{"formula": "Al₂B₂GaNP₄", "sg": "Imm2", "xc": "DFT (PBEsol)", "ΔH_mix relative to GaAl₂B₂N₅ (Imm2) and GaAl₂B₂P₅ (Imm2) [meV atom⁻¹]": 132.6}